Na5TaO5 (C2/c), at 300 K
functional: DFT (r2SCAN)
third- to second-order force ratio F3/F2 in percent at classical thermal displacements: 19
100 × τ_4ph⁻¹/τ_total⁻¹ for heat-carrying modes: 8
percentage of κ_lat carried by phonon coherences: 15